Relaxed structures from a DFT study of Ge on Zr's site next to La on Zr's site in ZrO2 (P21/c)

They can include metastable forms and reference structures, such as a clean host or a free molecule. Learned potentials proposed many of the starting structures, and made any amorphous part.

A periodic cell (GeLaO96Zr46, charge -1), relaxed in HSE06:
144
Lattice="-4.2653 -10.3944 -5.2491 4.2653 -10.3944 5.2491 -11.1837 5.1972 5.2491" pbc="T T T"
Zr -3.334 -10.238 -3.735
O -4.923 -9.069 -2.787
O -4.48 -6.545 -2.505
O -4.506 -11.704 -2.421
O -2.573 -4.504 -1.889
O -2.57 -14.688 -1.839
O -7.751 -9.461 -1.832
O -2.599 -9.531 -1.833
Zr -6.073 -10.61 -1.508
Zr -6.005 -5.376 -1.505
Zr -3.811 -13.229 -1.085
Zr -8.938 -7.991 -1.089
Zr -3.791 -8.032 -1.116
O -2.105 -17.291 -0.77
O -7.275 -12.084 -0.767
O -2.101 -12.106 -0.792
O -2.061 -6.958 -0.816
O -12.376 -6.911 -0.79
O -7.238 -6.863 -0.769
O -0.197 -14.367 -0.155
O -5.396 -14.325 -0.11
O -10.49 -9.126 -0.133
O -5.38 -9.117 -0.134
O -0.229 -9.139 -0.131
O -10.534 -3.951 -0.131
O -0.217 -3.971 -0.113
O -5.425 -3.952 -0.045
O -4.951 -11.66 0.141
O -10.052 -6.463 0.118
O -4.881 -6.46 0.126
O -3.057 -13.913 0.777
O -8.182 -8.679 0.801
O -3.046 -8.704 0.784
O -13.386 -3.508 0.772
O -8.22 -3.482 0.795
O -2.923 -3.501 0.902
Zr -1.38 -17.979 1.122
Zr -6.503 -12.777 1.112
Zr -1.367 -12.769 1.084
Zr -11.621 -7.602 1.09
Zr -1.352 -7.56 1.096
Zr -6.47 -7.548 1.101
Zr -11.639 -2.406 1.07
Zr -6.494 -2.376 1.1
Zr -1.243 -2.312 1.158
Zr -4.251 -15.379 1.537
Zr 0.906 -15.426 1.51
Zr -9.385 -10.175 1.52
Zr -4.283 -10.169 1.515
Zr 0.856 -10.149 1.49
Zr -9.395 -4.984 1.524
Zr 0.913 -4.979 1.525
Zr -4.223 -4.918 1.52
Zr -4.266 0.237 1.538
O -7.689 -11.276 1.835
O -2.654 -11.332 1.839
O -12.754 -6.082 1.845
O -2.542 -6.098 1.843
O -7.708 -0.89 1.84
O -2.561 -16.528 1.859
O -7.688 -6.089 1.852
O -2.568 -0.895 1.868
O -0.713 -14.303 2.401
O -5.821 -14.264 2.504
O -10.952 -9.082 2.491
O -5.841 -9.048 2.51
O -0.644 -9.005 2.499
O -10.964 -3.871 2.499
O -0.617 -3.85 2.537
O -5.822 -3.842 2.537
O -5.823 1.347 2.497
O -0.351 -11.562 2.596
O -5.371 -16.92 2.741
O -10.505 -11.766 2.74
O -10.467 -6.552 2.748
O -10.492 -1.341 2.733
O -5.386 -11.731 2.757
O -5.369 -6.516 2.77
O -0.208 -6.507 2.755
O -5.374 -1.322 2.763
O -8.643 -14.698 3.394
O -3.482 -14.69 3.412
O -8.644 -9.512 3.439
O -3.513 -9.46 3.396
O 1.712 -9.483 3.386
O -8.633 -4.297 3.409
O -3.5 -4.302 3.449
O -8.645 0.919 3.4
Zr -6.937 -15.826 3.722
Zr -12.071 -10.635 3.716
Zr -6.943 -10.627 3.741
Zr -1.849 -10.578 3.716
Zr -12.062 -5.429 3.716
Zr -6.935 -5.409 3.735
Zr -1.788 -5.411 3.727
Zr -12.055 -0.251 3.71
Zr -6.953 -0.197 3.719
Zr -9.869 -13.27 4.144
Zr -4.695 -13.215 4.147
La 0.643 -13.038 4.074
Zr 0.465 -8.006 4.14
Zr -9.84 -2.817 4.142
Zr -9.836 -8.02 4.155
Zr -4.72 -8.003 4.162
Zr -4.707 -2.81 4.161
Zr -9.879 2.424 4.197
O -8.135 -12.144 4.424
O -3.01 -12.089 4.456
O 2.584 -11.8 4.532
O -8.137 -6.883 4.503
O -3.004 -6.881 4.468
O -8.141 -1.691 4.459
O -11.397 -14.596 4.982
O -6.278 -9.128 5.144
O -1.13 -9.068 5.098
O -6.268 -3.94 5.144
O -10.942 -6.475 5.343
O -10.968 -11.75 5.371
O -5.814 -11.663 5.367
O -0.766 -11.537 5.406
O -5.817 -6.476 5.433
O -0.654 -6.45 5.369
O -10.938 -1.291 5.38
O -5.818 -1.258 5.377
O -10.641 3.686 5.682
O -3.925 -8.703 6.02
O 1.206 -8.701 6.021
O -9.077 -3.503 6.007
O -8.985 1.598 6.01
O -9.109 -8.653 6.092
O -3.959 -3.485 6.064
Zr -2.228 -7.576 6.334
Zr -7.389 -2.376 6.337
Zr -7.404 -7.557 6.4
Zr -5.137 -10.163 6.785
Zr -5.149 -4.984 6.794
O -8.532 -11.317 7.008
O -3.457 -6.112 7.092
O -8.59 -0.938 7.108
O -8.614 -6.071 7.175
O -6.699 -9.012 7.763
O -6.808 -3.899 7.752
O -6.355 -6.402 8.129
Ge -7.881 -5.256 8.791

A periodic cell (GeLaO96Zr46, charge -3), relaxed in HSE06:
144
Lattice="-4.2653 -10.3944 -5.2491 4.2653 -10.3944 5.2491 -11.1837 5.1972 5.2491" pbc="T T T"
Zr -3.401 -10.144 -3.693
O -4.981 -9.059 -2.67
O -4.479 -6.553 -2.521
O -4.539 -11.715 -2.36
O -2.654 -14.742 -1.761
O -7.797 -9.504 -1.812
O -2.607 -9.482 -1.806
O -2.64 -4.341 -1.822
Zr -6.049 -5.423 -1.552
Zr -6.071 -10.597 -1.481
Zr -3.828 -13.208 -1.071
Zr -8.977 -8.004 -1.082
Zr -3.815 -8.005 -1.086
O -2.086 -17.354 -0.815
O -7.252 -12.1 -0.785
O -2.117 -12.101 -0.791
O -7.218 -6.939 -0.828
O -2.097 -6.908 -0.789
O -12.16 -6.893 -0.746
O -5.393 -14.333 -0.099
O -0.273 -14.297 -0.127
O -10.513 -9.148 -0.103
O -5.38 -9.128 -0.09
O -0.24 -9.131 -0.128
O -10.499 -3.929 -0.119
O -5.401 -3.947 -0.141
O -0.365 -4.033 -0.008
O -0.129 -19.355 0.064
O -4.908 -6.457 0.082
O -4.944 -11.653 0.181
O -9.933 -6.451 0.157
O 0.196 -1.281 0.452
O -3.084 -13.845 0.839
O -8.188 -8.69 0.802
O -3.071 -8.663 0.815
O -13.238 -3.579 0.76
O -8.19 -3.475 0.798
O -3.119 -3.472 0.823
Zr -1.314 -17.999 1.091
Zr -6.501 -12.776 1.111
Zr -1.35 -12.78 1.096
Zr -11.621 -7.569 1.129
Zr -6.482 -7.584 1.076
Zr -1.337 -7.564 1.092
Zr -11.651 -2.391 1.098
Zr -6.469 -2.382 1.084
Zr -1.37 -2.364 1.16
Zr -4.247 -15.378 1.53
Zr 0.897 -15.376 1.517
Zr -9.408 -10.181 1.538
Zr -4.252 -10.174 1.543
Zr 0.862 -10.183 1.501
Zr -9.385 -4.97 1.526
Zr -4.249 -4.987 1.504
Zr 0.897 -4.957 1.537
Zr -4.258 0.23 1.535
O -2.527 -16.437 1.798
O -7.688 -11.282 1.835
O -2.542 -11.267 1.815
O -7.656 -6.07 1.797
O -2.525 -6.068 1.819
O -7.659 -0.902 1.769
O -12.829 -6.086 1.855
O -2.574 -0.873 1.869
O -0.684 -14.274 2.489
O -5.797 -14.231 2.511
O -10.952 -9.054 2.533
O -5.823 -9.056 2.5
O -0.745 -9.051 2.481
O -10.96 -3.873 2.512
O -5.812 -3.869 2.482
O -5.839 1.347 2.506
O -0.682 -3.85 2.561
O -5.332 -16.921 2.739
O -0.252 -11.755 2.73
O -10.498 -6.527 2.749
O -5.331 -6.55 2.658
O -0.22 -6.537 2.749
O -10.513 -1.363 2.745
O -5.355 -1.344 2.736
O -10.502 -11.662 2.766
O -5.364 -11.718 2.771
O -8.632 -14.747 3.413
O -3.508 -14.725 3.441
O 1.466 -9.595 3.435
O -8.624 -9.485 3.409
O -3.504 -9.533 3.437
O -8.634 -4.314 3.42
O -3.502 -4.323 3.42
O -8.635 0.756 3.372
Zr -6.89 -15.78 3.718
Zr -12.092 -10.618 3.734
Zr -6.941 -10.62 3.731
Zr -1.774 -10.607 3.715
Zr -12.091 -5.42 3.711
Zr -6.904 -5.412 3.67
Zr -1.78 -5.409 3.724
Zr -12.073 -0.215 3.724
Zr -6.948 -0.223 3.702
Zr -9.858 -13.26 4.146
Zr -9.858 -8.024 4.147
Zr -4.695 -8.002 4.12
La -9.932 2.57 4.104
Zr -4.68 -13.201 4.155
Zr 0.455 -13.224 4.15
Zr 0.439 -8.013 4.157
Zr -9.836 -2.824 4.155
Zr -4.687 -2.82 4.15
O -2.959 -12.125 4.422
O -8.153 -6.887 4.416
O -2.958 -6.929 4.423
O -8.108 -1.748 4.428
O 2.135 -12.171 4.487
O -8.14 -12.102 4.453
O -6.25 -9.126 5.087
O -1.129 -9.128 5.132
O -6.258 -3.933 5.083
O -5.771 -6.443 5.164
O -10.984 -6.463 5.347
O -5.804 -11.663 5.37
O -10.964 -11.592 5.355
O -0.655 -11.647 5.361
O -0.656 -6.455 5.367
O -10.919 -1.298 5.368
O -5.79 -1.272 5.376
O -9.108 -8.723 6
O -3.959 -8.656 6.045
O -3.906 -3.48 6.01
O 1.191 -8.665 6.066
O -9.081 -3.511 6.062
O -9.013 1.659 6.189
Zr -7.368 -7.569 6.254
Zr -2.241 -7.567 6.347
Zr -7.361 -2.363 6.352
Zr -5.168 -4.977 6.739
Zr -5.138 -10.18 6.777
O -8.617 -11.343 7.09
O -8.716 -6.189 7.065
O -3.379 -6.059 7.051
O -8.583 -0.911 7.098
O -6.825 -9.164 7.639
O -6.193 -6.537 7.558
O -6.55 -3.711 7.657
Ge -8.14 -5.488 8.865

A periodic cell (GeLaO96Zr46, charge -1), relaxed in DD-r2SCAN (20.6% exact exchange):
144
Lattice="-4.2734 -10.3983 -5.2344 4.2734 -10.3983 5.2344 -11.1317 5.1992 5.2344" pbc="T T T"
Zr -3.344 -10.243 -3.722
O -4.931 -9.073 -2.77
O -4.472 -6.554 -2.51
O -4.498 -11.709 -2.42
O -2.605 -4.547 -1.852
O -2.59 -14.717 -1.813
O -2.62 -9.558 -1.806
O -7.757 -9.489 -1.805
Zr -6.062 -10.608 -1.502
Zr -5.993 -5.373 -1.505
Zr -3.81 -13.228 -1.08
Zr -8.921 -7.989 -1.087
Zr -3.789 -8.028 -1.113
O -2.086 -17.323 -0.79
O -7.244 -12.112 -0.782
O -2.083 -12.135 -0.812
O -2.037 -6.992 -0.839
O -12.329 -6.937 -0.811
O -7.206 -6.888 -0.786
O -0.23 -19.798 -0.257
O -0.208 -14.37 -0.148
O -5.392 -14.333 -0.103
O -10.471 -9.13 -0.127
O -5.376 -9.122 -0.126
O -0.238 -9.143 -0.124
O -10.514 -3.953 -0.124
O -0.231 -3.968 -0.107
O -5.416 -3.955 -0.044
O -4.932 -11.664 0.136
O -10.02 -6.461 0.112
O -4.861 -6.459 0.116
O -3.064 -13.895 0.794
O -8.177 -8.658 0.821
O -3.056 -8.681 0.803
O -13.368 -3.478 0.794
O -8.211 -3.462 0.811
O -2.93 -3.476 0.918
Zr -1.369 -17.997 1.112
Zr -6.484 -12.787 1.111
Zr -1.359 -12.779 1.079
Zr -11.586 -7.609 1.086
Zr -6.449 -7.555 1.097
Zr -1.345 -7.569 1.091
Zr -11.605 -2.409 1.068
Zr -6.47 -2.382 1.093
Zr -1.235 -2.313 1.154
Zr -4.235 -15.391 1.532
Zr 0.905 -15.437 1.504
Zr -9.357 -10.183 1.516
Zr -4.271 -10.177 1.513
Zr 0.858 -10.156 1.486
Zr -9.366 -4.989 1.52
Zr 0.911 -4.984 1.52
Zr -4.209 -4.923 1.513
Zr -4.252 0.231 1.534
O -2.533 -16.517 1.831
O -7.644 -11.254 1.811
O -2.625 -11.312 1.811
O -12.696 -6.057 1.818
O -7.646 -6.068 1.829
O -2.512 -6.075 1.814
O -7.665 -0.867 1.813
O -2.541 -0.874 1.848
O -0.712 -14.308 2.399
O -5.803 -14.268 2.503
O -10.921 -9.083 2.489
O -5.828 -9.048 2.512
O -0.644 -9.01 2.498
O -10.933 -3.869 2.498
O -5.805 -3.841 2.534
O -0.616 -3.848 2.535
O -5.807 1.35 2.495
O -0.337 -11.57 2.583
O -5.341 -16.929 2.727
O -10.459 -11.775 2.724
O -5.355 -11.737 2.744
O -10.424 -6.557 2.734
O -0.192 -6.514 2.74
O -10.449 -1.343 2.719
O -5.344 -1.325 2.748
O -5.336 -6.519 2.753
O -8.625 -14.727 3.407
O -3.476 -14.719 3.421
O -3.514 -9.49 3.409
O 1.708 -9.504 3.394
O -8.615 -4.322 3.42
O -8.629 0.895 3.408
O -8.63 -9.541 3.457
O -3.497 -4.326 3.458
Zr -6.903 -15.826 3.712
Zr -12.024 -10.632 3.705
Zr -6.911 -10.624 3.733
Zr -1.828 -10.578 3.705
Zr -12.016 -5.425 3.705
Zr -6.901 -5.405 3.723
Zr -1.77 -5.408 3.715
Zr -12.007 -0.243 3.702
Zr -6.92 -0.192 3.707
Zr -9.828 -13.268 4.133
Zr -4.668 -13.215 4.134
La 0.671 -13.037 4.052
Zr -9.796 -8.016 4.145
Zr -4.695 -8 4.15
Zr 0.475 -8.005 4.127
Zr -9.8 -2.812 4.129
Zr -4.68 -2.805 4.149
Zr -9.838 2.432 4.18
O -8.08 -12.174 4.39
O -2.969 -12.116 4.422
O -2.964 -6.907 4.434
O -8.086 -1.714 4.426
O 2.616 -11.808 4.501
O -8.084 -6.907 4.474
O -6.253 -9.131 5.138
O -1.117 -9.074 5.09
O -6.241 -3.943 5.137
O -10.911 -11.746 5.347
O -5.773 -11.664 5.346
O -10.887 -6.471 5.321
O -0.626 -6.451 5.346
O -0.737 -11.539 5.383
O -5.775 -6.474 5.409
O -10.882 -1.284 5.357
O -5.777 -1.254 5.355
O -10.582 3.696 5.659
O -3.913 -8.68 6.024
O 1.207 -8.685 6.023
O -9.047 -3.48 6.008
O -8.953 1.617 6.01
O -9.087 -8.623 6.109
O -3.947 -3.46 6.071
Zr -2.198 -7.583 6.316
Zr -7.344 -2.382 6.319
Zr -7.359 -7.561 6.384
Zr -5.101 -10.171 6.764
Zr -5.113 -4.992 6.777
O -8.457 -11.28 6.958
O -3.404 -6.087 7.05
O -8.547 -6.049 7.144
O -8.524 -0.916 7.069
O -6.664 -9.013 7.749
O -6.777 -3.903 7.743
O -6.298 -6.402 8.098
Ge -7.827 -5.245 8.764

A periodic cell (GeLaO96Zr46, charge -3), relaxed in DD-r2SCAN (20.6% exact exchange):
144
Lattice="-4.2734 -10.3983 -5.2344 4.2734 -10.3983 5.2344 -11.1317 5.1992 5.2344" pbc="T T T"
Zr -3.41 -10.152 -3.678
O -4.987 -9.059 -2.652
O -4.47 -6.557 -2.517
O -4.53 -11.719 -2.356
O -7.804 -9.537 -1.779
O -2.627 -9.514 -1.773
O -2.659 -4.367 -1.792
O -2.676 -14.778 -1.727
Zr -6.06 -10.596 -1.473
Zr -6.039 -5.42 -1.545
Zr -3.824 -13.207 -1.066
Zr -8.96 -8.002 -1.077
Zr -3.811 -8.003 -1.079
O -2.064 -17.393 -0.837
O -7.213 -12.136 -0.807
O -2.095 -12.135 -0.812
O -12.084 -6.952 -0.781
O -7.184 -6.97 -0.847
O -2.078 -6.935 -0.805
O -5.386 -14.342 -0.09
O -0.282 -14.307 -0.117
O -10.489 -9.159 -0.09
O -5.372 -9.134 -0.081
O -0.249 -9.136 -0.119
O -5.394 -3.95 -0.131
O -10.478 -3.932 -0.11
O -0.371 -4.034 -0.001
O -0.134 -19.364 0.074
O -4.89 -6.455 0.079
O -4.922 -11.655 0.176
O -9.897 -6.445 0.154
O 0.201 -1.28 0.452
O -8.183 -8.663 0.826
O -3.081 -8.635 0.841
O -13.215 -3.553 0.786
O -8.184 -3.446 0.821
O -3.128 -3.442 0.845
O -3.096 -13.82 0.864
Zr -1.309 -18.012 1.093
Zr -6.476 -12.786 1.11
Zr -1.344 -12.79 1.096
Zr -11.582 -7.579 1.128
Zr -6.461 -7.591 1.076
Zr -1.33 -7.569 1.091
Zr -11.611 -2.396 1.096
Zr -6.446 -2.386 1.084
Zr -1.361 -2.367 1.161
Zr -4.232 -15.389 1.526
Zr 0.897 -15.388 1.515
Zr -9.377 -10.191 1.536
Zr -4.236 -10.182 1.541
Zr 0.856 -10.192 1.5
Zr -9.354 -4.975 1.526
Zr -4.233 -4.992 1.501
Zr 0.896 -4.963 1.535
Zr -4.244 0.225 1.534
O -7.608 -0.866 1.739
O -2.493 -16.413 1.769
O -7.637 -11.256 1.806
O -2.507 -11.239 1.786
O -12.766 -6.061 1.824
O -7.609 -6.043 1.772
O -2.493 -6.041 1.794
O -2.543 -0.846 1.844
O -0.681 -14.276 2.492
O -5.78 -14.235 2.513
O -10.92 -9.056 2.535
O -5.804 -9.056 2.502
O -0.74 -9.049 2.484
O -10.927 -3.871 2.515
O -5.793 -3.866 2.483
O -5.823 1.351 2.51
O -5.3 -6.555 2.648
O -0.678 -3.847 2.562
O -5.298 -16.929 2.725
O -0.239 -11.764 2.719
O -10.451 -6.532 2.738
O -0.203 -6.541 2.736
O -10.467 -1.366 2.731
O -5.325 -1.346 2.725
O -10.457 -11.667 2.755
O -5.331 -11.725 2.758
O -8.62 -14.796 3.439
O -8.604 -9.513 3.424
O -3.499 -4.353 3.437
O -8.616 -4.341 3.436
O -8.625 0.721 3.395
O -3.505 -14.759 3.457
O -3.502 -9.566 3.455
O 1.444 -9.64 3.458
Zr -6.856 -15.784 3.712
Zr -12.044 -10.619 3.726
Zr -6.905 -10.619 3.722
Zr -1.755 -10.606 3.709
Zr -12.042 -5.417 3.701
Zr -6.869 -5.408 3.663
Zr -1.761 -5.407 3.718
Zr -12.023 -0.207 3.717
Zr -6.915 -0.217 3.697
Zr -9.82 -13.264 4.138
Zr -4.653 -13.201 4.145
Zr 0.464 -13.224 4.139
Zr -9.818 -8.023 4.138
Zr -4.666 -8 4.111
Zr 0.453 -8.012 4.147
Zr -9.794 -2.819 4.146
Zr -4.661 -2.816 4.141
La -9.883 2.583 4.091
O -2.914 -12.158 4.386
O -8.08 -12.135 4.416
O -2.913 -6.96 4.39
O -8.099 -6.911 4.388
O -8.048 -1.779 4.395
O 2.165 -12.197 4.45
O -6.22 -9.131 5.081
O -1.117 -9.133 5.128
O -5.729 -6.441 5.148
O -6.229 -3.937 5.077
O -5.759 -11.663 5.35
O -10.906 -11.598 5.336
O -0.627 -11.649 5.342
O -10.927 -6.462 5.33
O -0.627 -6.457 5.347
O -10.862 -1.293 5.349
O -5.746 -1.272 5.357
O -9.078 -8.702 6.007
O -3.892 -3.452 6.021
O -3.946 -8.63 6.059
O 1.188 -8.64 6.076
O -9.052 -3.491 6.072
Zr -7.324 -7.577 6.24
O -8.983 1.69 6.205
Zr -2.21 -7.574 6.333
Zr -7.315 -2.37 6.338
Zr -5.128 -4.983 6.722
Zr -5.099 -10.189 6.761
O -8.655 -6.172 7.042
O -3.322 -6.03 7.007
O -8.549 -11.322 7.051
O -8.516 -0.885 7.058
O -6.144 -6.545 7.531
O -6.785 -9.163 7.626
O -6.5 -3.706 7.64
Ge -8.106 -5.496 8.842

A periodic cell (GeLaO96Zr46, charge -1), relaxed in r2SCAN:
144
Lattice="-4.2817 -10.4501 -5.2588 4.2817 -10.4501 5.2588 -11.1779 5.2251 5.2588" pbc="T T T"
Zr -3.352 -10.29 -3.742
O -4.948 -9.117 -2.783
O -4.481 -6.587 -2.52
O -4.506 -11.768 -2.431
O -2.612 -4.57 -1.857
O -2.598 -14.796 -1.815
O -2.627 -9.61 -1.809
O -7.783 -9.54 -1.808
Zr -6.079 -10.666 -1.507
Zr -6.01 -5.404 -1.51
Zr -3.823 -13.299 -1.087
Zr -3.803 -8.073 -1.121
Zr -8.952 -8.033 -1.094
O -2.091 -17.414 -0.799
O -7.268 -12.176 -0.791
O -2.088 -12.2 -0.822
O -12.372 -6.976 -0.819
O -2.044 -7.029 -0.847
O -7.23 -6.926 -0.795
O -0.231 -19.894 -0.253
O -5.414 -14.406 -0.105
O -0.212 -14.442 -0.15
O -10.511 -9.176 -0.129
O -5.399 -9.168 -0.127
O -0.244 -9.189 -0.127
O -10.555 -3.973 -0.125
O -0.234 -3.988 -0.108
O -5.44 -3.975 -0.046
O -4.946 -11.72 0.137
O -10.051 -6.493 0.113
O -4.875 -6.49 0.118
O -3.078 -13.96 0.803
O -8.207 -8.697 0.829
O -3.068 -8.721 0.811
O -13.415 -3.492 0.803
O -8.241 -3.475 0.821
O -2.943 -3.492 0.925
Zr -1.372 -18.081 1.119
Zr -6.505 -12.846 1.118
Zr -1.364 -12.839 1.086
Zr -11.625 -7.642 1.093
Zr -6.472 -7.588 1.104
Zr -1.35 -7.601 1.098
Zr -11.644 -2.416 1.076
Zr -6.493 -2.39 1.102
Zr -1.24 -2.319 1.16
Zr -4.255 -15.463 1.537
Zr 0.904 -15.509 1.509
Zr -9.394 -10.229 1.521
Zr -4.29 -10.223 1.517
Zr 0.853 -10.203 1.49
Zr -9.404 -5.01 1.525
Zr 0.91 -5.005 1.526
Zr -4.229 -4.944 1.519
Zr -4.27 0.237 1.539
O -2.544 -16.595 1.834
O -2.636 -11.364 1.813
O -7.673 -11.307 1.814
O -12.742 -6.083 1.821
O -7.674 -6.095 1.832
O -2.523 -6.102 1.819
O -7.694 -0.867 1.816
O -2.552 -0.876 1.853
O -0.722 -14.377 2.41
O -5.831 -14.338 2.514
O -10.966 -9.127 2.501
O -5.856 -9.092 2.522
O -0.656 -9.054 2.508
O -10.978 -3.887 2.509
O -5.833 -3.86 2.545
O -0.625 -3.867 2.545
O -5.834 1.357 2.505
O -0.339 -11.629 2.598
O -5.359 -17.014 2.741
O -10.494 -11.833 2.738
O -10.46 -6.59 2.748
O -10.487 -1.351 2.732
O -5.373 -11.796 2.757
O -5.355 -6.552 2.768
O -0.193 -6.547 2.754
O -5.363 -1.333 2.762
O -8.659 -14.803 3.428
O -3.494 -14.797 3.442
O 1.701 -9.555 3.413
O -3.531 -9.541 3.43
O -8.651 -4.347 3.441
O -8.664 0.896 3.432
O -8.664 -9.591 3.477
O -3.513 -4.35 3.478
Zr -6.93 -15.909 3.732
Zr -12.069 -10.69 3.724
Zr -1.839 -10.635 3.724
Zr -12.062 -5.457 3.724
Zr -6.929 -5.438 3.743
Zr -1.78 -5.439 3.735
Zr -12.053 -0.248 3.721
Zr -6.947 -0.197 3.727
Zr -6.937 -10.682 3.752
La 0.662 -13.108 4.073
Zr 0.468 -8.048 4.145
Zr -9.843 -2.831 4.146
Zr -9.868 -13.337 4.151
Zr -4.692 -13.286 4.152
Zr -9.838 -8.061 4.162
Zr -4.719 -8.044 4.168
Zr -4.705 -2.824 4.167
Zr -9.881 2.44 4.198
O -8.112 -12.237 4.406
O -2.984 -12.181 4.437
O -2.979 -6.945 4.449
O -8.119 -1.727 4.441
O 2.612 -11.876 4.519
O -8.117 -6.946 4.489
O -1.13 -9.121 5.113
O -6.285 -9.178 5.161
O -6.273 -3.963 5.16
O -10.929 -6.503 5.347
O -10.952 -11.802 5.373
O -5.795 -11.722 5.372
O -0.743 -11.598 5.409
O -5.799 -6.506 5.436
O -0.632 -6.483 5.372
O -10.925 -1.29 5.383
O -5.8 -1.259 5.381
O -10.627 3.719 5.681
O -9.088 -3.493 6.042
O -8.994 1.631 6.047
O -9.127 -8.664 6.14
O -3.935 -8.719 6.059
O 1.204 -8.725 6.055
O -3.969 -3.473 6.103
Zr -2.212 -7.617 6.348
Zr -7.377 -2.389 6.35
Zr -7.391 -7.596 6.415
Zr -5.129 -10.218 6.795
Zr -5.14 -5.012 6.806
O -8.496 -11.332 6.986
O -3.424 -6.114 7.078
O -8.562 -0.916 7.096
O -8.588 -6.076 7.169
O -6.7 -9.057 7.785
O -6.81 -3.917 7.779
O -6.327 -6.437 8.134
Ge -7.868 -5.275 8.805

A periodic cell (GeLaO96Zr46, charge -3), relaxed in r2SCAN:
144
Lattice="-4.2817 -10.4501 -5.2588 4.2817 -10.4501 5.2588 -11.1779 5.2251 5.2588" pbc="T T T"
Zr -3.418 -10.199 -3.699
O -5.004 -9.105 -2.669
O -4.48 -6.592 -2.528
O -4.538 -11.779 -2.373
O -7.829 -9.587 -1.782
O -2.635 -9.566 -1.777
O -2.667 -4.394 -1.795
O -2.682 -14.853 -1.732
Zr -6.078 -10.654 -1.479
Zr -6.056 -5.451 -1.55
Zr -3.837 -13.278 -1.073
Zr -8.992 -8.046 -1.084
Zr -3.825 -8.047 -1.087
O -7.209 -7.006 -0.854
O -2.072 -17.479 -0.844
O -7.238 -12.2 -0.816
O -2.102 -12.198 -0.821
O -12.129 -6.988 -0.787
O -2.084 -6.973 -0.815
O -5.408 -14.413 -0.091
O -0.286 -14.381 -0.118
O -10.53 -9.205 -0.091
O -5.395 -9.18 -0.084
O -0.254 -9.182 -0.121
O -10.519 -3.951 -0.111
O -5.416 -3.971 -0.132
O -0.375 -4.055 -0.001
O -0.144 -19.467 0.063
O -4.903 -6.487 0.081
O -4.936 -11.711 0.175
O -9.929 -6.475 0.155
O 0.203 -1.28 0.442
O -8.214 -8.703 0.836
O -3.093 -8.676 0.848
O -13.268 -3.564 0.794
O -8.214 -3.461 0.829
O -3.107 -13.887 0.871
O -3.139 -3.457 0.855
Zr -1.313 -18.098 1.099
Zr -6.499 -12.846 1.117
Zr -1.347 -12.85 1.104
Zr -11.622 -7.612 1.135
Zr -6.484 -7.625 1.083
Zr -1.335 -7.603 1.098
Zr -11.652 -2.403 1.104
Zr -6.468 -2.394 1.091
Zr -1.365 -2.374 1.166
Zr -4.25 -15.462 1.532
Zr 0.895 -15.46 1.521
Zr -9.414 -10.238 1.541
Zr -4.254 -10.228 1.546
Zr 0.856 -10.236 1.505
Zr -9.39 -4.995 1.531
Zr -4.253 -5.012 1.507
Zr 0.894 -4.985 1.541
Zr -4.263 0.231 1.539
O -7.637 -0.868 1.743
O -2.505 -16.494 1.774
O -7.666 -11.309 1.81
O -2.518 -11.293 1.79
O -12.813 -6.088 1.827
O -7.637 -6.07 1.777
O -2.505 -6.068 1.798
O -2.554 -0.847 1.847
O -5.807 -14.305 2.524
O -0.69 -14.347 2.503
O -10.966 -9.102 2.546
O -5.832 -9.101 2.512
O -0.751 -9.093 2.495
O -10.972 -3.89 2.525
O -5.821 -3.885 2.496
O -5.849 1.358 2.522
O -0.687 -3.866 2.572
O -5.318 -17.014 2.739
O -0.238 -11.822 2.733
O -5.319 -6.588 2.665
O -0.204 -6.574 2.749
O -10.504 -1.373 2.744
O -5.343 -1.354 2.739
O -5.349 -11.784 2.771
O -10.494 -11.73 2.768
O -10.488 -6.566 2.752
O -8.64 -9.565 3.446
O -8.659 0.722 3.414
O -8.655 -14.869 3.459
O -3.522 -14.835 3.477
O 1.448 -9.682 3.475
O -3.519 -9.616 3.475
O -8.651 -4.368 3.458
O -3.517 -4.378 3.458
Zr -6.883 -15.866 3.731
Zr -12.091 -10.676 3.746
Zr -6.932 -10.677 3.741
Zr -1.763 -10.663 3.728
Zr -12.087 -5.449 3.721
Zr -6.897 -5.44 3.684
Zr -1.771 -5.437 3.737
Zr -12.069 -0.213 3.736
Zr -6.941 -0.223 3.716
Zr -4.69 -8.045 4.129
La -9.923 2.585 4.112
Zr -9.861 -13.332 4.155
Zr -4.676 -13.271 4.162
Zr 0.462 -13.293 4.157
Zr -9.859 -8.068 4.156
Zr 0.445 -8.055 4.165
Zr -9.837 -2.837 4.163
Zr -4.685 -2.835 4.159
O -8.113 -12.198 4.433
O -2.93 -12.221 4.403
O -8.13 -6.953 4.402
O -2.93 -6.996 4.407
O -8.082 -1.791 4.411
O 2.173 -12.266 4.466
O -6.251 -9.178 5.104
O -6.261 -3.959 5.102
O -1.132 -9.179 5.151
O -5.752 -6.474 5.181
O -10.947 -11.658 5.362
O -5.782 -11.721 5.376
O -0.631 -11.706 5.368
O -10.969 -6.495 5.355
O -0.634 -6.487 5.373
O -10.904 -1.299 5.374
O -5.77 -1.279 5.383
O -9.119 -8.741 6.041
O -3.968 -8.67 6.092
O 1.185 -8.681 6.108
O -9.092 -3.503 6.103
O -3.915 -3.465 6.055
O -9.024 1.702 6.237
Zr -7.357 -7.611 6.273
Zr -2.225 -7.607 6.365
Zr -7.349 -2.378 6.369
Zr -5.127 -10.236 6.79
Zr -5.158 -5.005 6.753
O -3.346 -6.059 7.038
O -8.588 -11.374 7.078
O -8.691 -6.194 7.062
O -8.555 -0.886 7.087
O -6.18 -6.57 7.583
O -6.822 -9.207 7.662
O -6.548 -3.733 7.681
Ge -8.131 -5.518 8.883
